Formula	Space group	Case	Method	Remark	Result
(10-10) AgPd2RhSc4 surface	R-3m	5.3 Å film	DFT-r2SCAN	-	density of states within about 0.2 eV of the Fermi level 0.733 states/eV per atom
(11-20) Al3AgNi2 surface	P3m1	6.9 Å film	GAM	doubtful	density of states within about 0.2 eV of the Fermi level 0.519 states/eV per atom
(10-10) Sn2Al3CoLa3 surface	P-62m	6.4 Å film	DFT-r2SCAN	doubtful	density of states within about 0.2 eV of the Fermi level 0.705 states/eV per atom
AgC2S2O6F6	P-1	sheet, 2 layers	DFT (LDA)	-	density of states within about 0.2 eV of the Fermi level 0.129 states/eV per atom
Ti2Si	I4/mcm	-	DFT-HSE06	-	density of states within about 0.2 eV of the Fermi level 0.329 states/eV per atom
(1 1 0) Co3Zr2Si4 surface	Cmce	9.6 Å film	DFT-r2SCAN	-	density of states within about 0.2 eV of the Fermi level 0.651 states/eV per atom
(1 0 0) CuPd2Zr surface	Pmmn	9.1 Å film	DFT-r2SCAN	-	density of states within about 0.2 eV of the Fermi level 0.513 states/eV per atom
(0 0 1) CuZr2Si4 surface	Cmcm	9.2 Å film	EV93	-	density of states within about 0.2 eV of the Fermi level 0.464 states/eV per atom
(1 0 1) Al5CuRh4 surface	P4/mmm	11.6 Å film	DFT-HSE06	-	density of states within about 0.2 eV of the Fermi level 0.255 states/eV per atom
(1 0 0) Zn2Au4Ce surface	I4/mmm	10.4 Å film	rVV10	-	density of states within about 0.2 eV of the Fermi level 0.904 states/eV per atom; spin polarisation near the Fermi level 66.62 %; largest spin moment on one atom 0.971 μB
(1 1 0) Sc4Y5Mg surface	P4/mmm	7.3 Å film	HISS	-	density of states within about 0.2 eV of the Fermi level 1.483 states/eV per atom
(1 1 0) AlFe2W surface	P4/mmm	4.0 Å film	BLYP	-	density of states within about 0.2 eV of the Fermi level 1.404 states/eV per atom; spin polarisation near the Fermi level -18.38 %; largest spin moment on one atom 1.719 μB
NiSi	Pmmn	-	DFT-r2SCAN	-	density of states within about 0.2 eV of the Fermi level 0.255 states/eV per atom; mean Fermi velocity 6.160 10⁵ m/s
BiPdBaSb	Cmcm	-	optB88-vdW	-	density of states within about 0.2 eV of the Fermi level 0.344 states/eV per atom
(1 1 0) In4PdIrBa2 surface	Amm2	9.8 Å film	DFT-PBEsol	-	density of states within about 0.2 eV of the Fermi level 0.594 states/eV per atom
In3Pd2Hf3	P-62m	-	AM05	-	density of states within about 0.2 eV of the Fermi level 0.683 states/eV per atom
(0 1 0) NiFe5 surface	C2/m	14.6 Å film	DFT-r2SCAN	not the ground state	density of states within about 0.2 eV of the Fermi level 0.780 states/eV per atom; spin polarisation near the Fermi level -63.67 %; largest spin moment on one atom 3.048 μB
(10-10) Ga2Ti6As surface	P-62m	6.0 Å film	AM05	-	density of states within about 0.2 eV of the Fermi level 1.689 states/eV per atom
(1 0 0) CuIr8 surface	I4/mmm	16.2 Å film	BEEF-vdW	-	density of states within about 0.2 eV of the Fermi level 1.320 states/eV per atom
MnFe2Ni3	Amm2	(110) surface, 7.4 Å film	DFT-r2SCAN	-	density of states within about 0.2 eV of the Fermi level 0.704 states/eV per atom; spin polarisation near the Fermi level -54.35 %; largest spin moment on one atom 4.055 μB
(10-10) Ga3MnY2 surface	P63/mmc	4.8 Å film	DFT-PBEsol	doubtful	density of states within about 0.2 eV of the Fermi level 0.736 states/eV per atom
(1 0 0) Al3Pt surface	Pnma	10.2 Å film	DFT-HSE06	-	density of states within about 0.2 eV of the Fermi level 0.311 states/eV per atom
NdTe	-	slab model of the (001) surface, about 10 Å thick, with La for the outermost Nd	DFT-r2SCAN	-	density of states within about 0.2 eV of the Fermi level 0.998 states/eV per atom; spin polarisation near the Fermi level 61.66 %; largest spin moment on one atom 3.143 μB
(1 0 1) Co2Sr3O4Cl2 surface	I4/mmm	3.8 Å film	DFT-PBEsol	-	density of states within about 0.2 eV of the Fermi level 0.745 states/eV per atom; spin polarisation near the Fermi level -97.16 %; largest spin moment on one atom 2.267 μB